DFT results

the bond scission of adsorbed IrO(CH₂CHCHCH₂) that gives Ir(CH₂CHCHCH₂)* and O* on iridium (100) was studied in r2SCAN+rVV10//rev-vdW-DF2 (remark: this method puts whole depositions too far uphill), where its surface reaction energy ΔE, each adsorbate in its own cell equals -0.21 eV.

the elementary step cyclo[C(CHCHO)CHCHCHCH]* → cyclo[C(CHCO)CHCHCHCH]* + H* on the Rh(100) surface was studied in optB88-vdW//rev-vdW-DF2 (remark: not checked against measurements), where its surface reaction energy ΔE, each adsorbate in its own cell equals 0.04 eV.

Within HSE06-D3(BJ)//r2SCAN+rVV10, the reaction Zr-O-H* + SiH3(NiPr2) → Zr-O-SiH3* + HNiPr2 (next cycle's ligand exchange; following O-H* + ZrCl4 → O-ZrCl3* + HCl and then O-ZrCl3* + H2O → O-ZrCl2(OH)* + HCl and then O-ZrCl2(OH)* + H2O → O-ZrCl(OH)2* + HCl and then O-ZrCl(OH)2* + H2O → O-Zr(OH)3* + HCl; the grafted Zr is bonded to one O and one OH of the surface) on (101) surface of α-cristobalite SiO₂ with 4.9 Q³ silanols per nm² (1.63 nm² surface cell) (remark: not checked against measurements; the by-product is still bonded) is found to have an energy change on going from infinitely separated reactants to surface-bound products, before any desorb of -1.47 eV and a desorption energy of the gas-phase product of 0.66 eV.

The ligand transfer F* + HCl → Cl* + HF, which hands Cl to a top Al atom (originally bonded to 5 F) on 5-fold site of α-AlF₃(011̄2) (surface unit cell of 1.92 nm²) was studied in HSE06-D3(BJ)//r2SCAN+rVV10 (remark: not checked against measurements; the ligand ends on another atom), where its reaction energy from the strongest-bound state located to the separated products equals 1.43 eV.

the reaction Al(dmap)I* → AlI* + dmap* on Al-terminated NiAl(100) (dmap: 1-dimethylamino-2-propoxide) was studied in rev-vdW-DF2 (remark: this method puts whole depositions too far uphill), where its surface reaction energy ΔE, each adsorbate in its own cell equals -0.21 eV.

Within HSE06-D3(BJ)//r2SCAN+rVV10, the reaction Cl* + H* → HCl(g) (recombinative desorption) at the two atoms of the upper terrace's last dimer (Ge-Cl and Ge-H) on otherwise H-terminated Si(001)-(2×1) with rebonded SB steps (surface cell area 4.73 nm²) (remark: not checked against measurements) is found to have an E_rxn to fully separated products of 2.15 eV.

H atom transfer from adsorbed CH₃NCH₂ to the Al-terminated Ni₂Al₃(101̄1) surface, leaving CH₃NCH* was studied in optB88-vdW//rev-vdW-DF2 (remark: not checked against measurements), where its surface reaction energy ΔE, each adsorbate in its own cell equals -0.17 eV.

The reaction SiH2Cl* → SiHCl* + H* (decomposition of an adsorbed fragment; the group's H moves to a surface Ge atom that is three or more bonds from its site, and its Si atom bonds to a surface Ge atom that is two bonds from its site) at the two atoms of one dimer (Ge-SiH2Cl and Ge-Cl) on otherwise clean Ge(001)-2×1, strained by −1.5% in its plane (2.48 nm² cell) was studied in RPBE//r2SCAN+rVV10 (remark: not checked against measurements; the reference surface relaxed to a lower form; the surface rearranged as it relaxed), where its E_rxn to the product, at the best site located equals -0.10 eV.

the reaction SiI* + H* → HI* + Si* on Si/Ti-terminated Ti5Si3(0001) was studied in rev-vdW-DF2 (remark: not checked against measurements; the program warned about an electronic state), where its surface reaction energy ΔE, each adsorbate in its own cell equals 2.05 eV.

the reaction hfac* → CF2C(O)CHC(CF3)O* + F* on Al/Cu-terminated η2-CuAl(001) (axes b < c < a) (hfac: hexafluoroacetylacetonate) was studied in RPBE//rev-vdW-DF2 (remark: not checked against measurements), where its surface reaction energy ΔE, each adsorbate in its own cell equals -2.03 eV.

O transfer from adsorbed MoO₂I₂ to the Mo/Si-terminated tetragonal MoSi₂(110) surface to give MoOI₂* and O* was studied in r2SCAN+rVV10//rev-vdW-DF2 (remark: this method puts whole depositions too far uphill), where its surface reaction energy ΔE, each adsorbate in its own cell equals -0.51 eV.